DFT results

r2SCAN+SOC run on CaIr2Ge2 (I4/mmm) (remark: The undoped crystal's own electrons and holes change the coefficient by 10 μV/K or more up to 10²¹ per cm³ at 300 K, up to 10²¹ at 600 K and up to 10²¹ at 900 K, and the second set's often at heavier doping and lower temperature too. Those values, of which some even have their sign reversed, hang on the overlap, and on giving electrons and holes the same relaxation time) finished: intrinsic carrier concentration at 300 K = 4.5e+21 per cm³, intrinsic carrier concentration at 600 K = 4.5e+21 per cm³, intrinsic carrier concentration at 900 K = 4.6e+21 per cm³
HSE06+SOC run on Cd2P3I (C2/c) finished: intrinsic carrier concentration at 900 K = 1.2e+15 per cm³
r2SCAN+SOC run on monoclinic Al₂Se₅ (C2/m) finished: intrinsic carrier concentration at 900 K = 9.5e+15 per cm³
HSE06+SOC run on hexagonal GST (P-3m1) finished: intrinsic carrier concentration at 300 K = 1.3e+16 per cm³, intrinsic carrier concentration at 600 K = 9.1e+17 per cm³, intrinsic carrier concentration at 900 K = 6.6e+18 per cm³
HSE06+SOC run on PtGeSe3 (C2/m) finished: intrinsic carrier concentration at 900 K = 1.2e+16 per cm³
HSE06+SOC run on trigonal Sr₂CaBi₂ (P-3m1) finished: intrinsic carrier concentration at 300 K = 3.4e+15 per cm³, intrinsic carrier concentration at 600 K = 3e+17 per cm³, intrinsic carrier concentration at 900 K = 2e+18 per cm³
r2SCAN+SOC run on β-potassium bismuth sulfide (remark: The undoped crystal's own electrons and holes change the coefficient by 10 μV/K or more up to 10¹⁸ per cm³ at 900 K, and the second set's often at heavier doping and lower temperature too. Those values hang on the gap, and on giving electrons and holes the same relaxation time. r2SCAN usually makes a gap too narrow. HSE06 gives these bands a gap of 1.54 eV) finished: intrinsic carrier concentration at 900 K = 1.6e+17 per cm³
r2SCAN+SOC run on tetragonal ZrTi₂Ni₄Sb₄ (I-42m) (remark: The undoped crystal's own electrons and holes change the coefficient by 10 μV/K or more up to 10¹⁸ per cm³ at 600 K and up to 10¹⁹ at 900 K, and the second set's often at heavier doping and lower temperature too. Those values, of which some even have their sign reversed, hang on the gap, and on giving electrons and holes the same relaxation time. HSE06 gives these bands a gap of 0.92 eV) finished: intrinsic carrier concentration at 600 K = 2e+17 per cm³, intrinsic carrier concentration at 900 K = 5.4e+18 per cm³
HSE06+SOC run on orthorhombic titanium diphosphide (Pnma) finished: intrinsic carrier concentration at 300 K = 7.9e+20 per cm³, intrinsic carrier concentration at 600 K = 8.8e+20 per cm³, intrinsic carrier concentration at 900 K = 1e+21 per cm³
HSE06+SOC run on gamma′-gallium selenide (R-3m) finished: intrinsic carrier concentration at 900 K = 7.2e+14 per cm³
r2SCAN+SOC run on orthorhombic copper cadmium germanium sulfide (remark: The undoped crystal's own electrons and holes change the coefficient by 10 μV/K or more up to 10¹⁹ per cm³ at 900 K, and the second set's often at heavier doping and lower temperature too. Those values hang on the gap, and on giving electrons and holes the same relaxation time. r2SCAN usually makes a gap too narrow. HSE06 gives these bands a gap of 1.67 eV) finished: intrinsic carrier concentration at 600 K = 1.1e+16 per cm³, intrinsic carrier concentration at 900 K = 3.4e+17 per cm³
r2SCAN+SOC run on YInS2 (R3m) finished: intrinsic carrier concentration at 600 K = 1.2e+15 per cm³, intrinsic carrier concentration at 900 K = 9.9e+16 per cm³
HSE06+SOC run on orthorhombic Sr₃P₄ (Fdd2) finished: intrinsic carrier concentration at 900 K = 3.2e+16 per cm³
r2SCAN+SOC run on monoclinic Ag₂Mg₂TeO₆ (C2/m) finished: intrinsic carrier concentration at 900 K = 5.2e+15 per cm³
HSE06+SOC run on monoclinic Sr₂ZnAsN (P2₁/m) finished: intrinsic carrier concentration at 900 K = 1.2e+16 per cm³
r2SCAN+SOC run on 3R-molybdenum diselenide (R3m) (remark: The undoped crystal's own electrons and holes change the coefficient by 10 μV/K or more up to 10¹⁸ per cm³ at 900 K, and the second set's often at heavier doping and lower temperature too. Those values hang on the gap, and on giving electrons and holes the same relaxation time. r2SCAN usually makes a gap too narrow. HSE06 gives these bands a gap of 1.37 eV) finished: intrinsic carrier concentration at 600 K = 8.1e+15 per cm³, intrinsic carrier concentration at 900 K = 4.3e+17 per cm³
HSE06+SOC run on Ba2GaSbO (P21/m) finished: intrinsic carrier concentration at 300 K = 6.2e+14 per cm³, intrinsic carrier concentration at 600 K = 2.6e+17 per cm³, intrinsic carrier concentration at 900 K = 2.8e+18 per cm³
r2SCAN+SOC run on monoclinic vanadium pentoxide (C2/m) finished: intrinsic carrier concentration at 900 K = 6.3e+15 per cm³
HSE06+SOC run on orthorhombic BaBi₂O₅ (Cmcm) finished: intrinsic carrier concentration at 300 K = 1.3e+19 per cm³, intrinsic carrier concentration at 600 K = 4.6e+19 per cm³, intrinsic carrier concentration at 900 K = 1.1e+20 per cm³
r2SCAN+SOC run on α-cesium tin bromide (remark: The undoped crystal's own electrons and holes change the coefficient by 10 μV/K or more up to 10¹⁸ per cm³ at 600 K and up to 10¹⁸ at 900 K, and the second set's often at heavier doping and lower temperature too. Those values hang on the gap, and on giving electrons and holes the same relaxation time. r2SCAN usually makes a gap too narrow. HSE06 gives these bands a gap of 0.34 eV) finished: intrinsic carrier concentration at 300 K = 2.4e+16 per cm³, intrinsic carrier concentration at 600 K = 3.8e+17 per cm³, intrinsic carrier concentration at 900 K = 1.5e+18 per cm³
r2SCAN+SOC run on orthorhombic Ca₃VN₃ (Cmcm) (remark: The undoped crystal's own electrons and holes change the coefficient by 10 μV/K or more up to 10¹⁹ per cm³ at 900 K, and the second set's often at heavier doping and lower temperature too. Those values hang on the gap, and on giving electrons and holes the same relaxation time. r2SCAN usually makes a gap too narrow. HSE06 gives these bands a gap of 1.89 eV) finished: intrinsic carrier concentration at 600 K = 1.9e+16 per cm³, intrinsic carrier concentration at 900 K = 1.1e+18 per cm³
r2SCAN+SOC run on half-Heusler TaCoSn (F-43m) (remark: The undoped crystal's own electrons and holes change the coefficient by 10 μV/K or more up to 10¹⁸ per cm³ at 900 K, and the second set's often at heavier doping and lower temperature too. Those values hang on the gap, and on giving electrons and holes the same relaxation time. HSE06 gives these bands a gap of 1.44 eV) finished: intrinsic carrier concentration at 600 K = 5.4e+15 per cm³, intrinsic carrier concentration at 900 K = 5.1e+17 per cm³
r2SCAN+SOC run on monoclinic Cu₂SiS₃ (Cc) finished: intrinsic carrier concentration at 900 K = 9.8e+15 per cm³
r2SCAN+SOC run on Y2SnTe4 (C2/m) (remark: The undoped crystal's own electrons and holes change the coefficient by 10 μV/K or more up to 10¹⁸ per cm³ at 600 K and up to 10¹⁹ at 900 K, and the second set's often at heavier doping and lower temperature too. Those values, of which some even have their sign reversed, hang on the gap, and on giving electrons and holes the same relaxation time. r2SCAN usually makes a gap too narrow. HSE06 gives these bands a gap of 0.77 eV) finished: intrinsic carrier concentration at 300 K = 3.6e+14 per cm³, intrinsic carrier concentration at 600 K = 2.6e+17 per cm³, intrinsic carrier concentration at 900 K = 3.2e+18 per cm³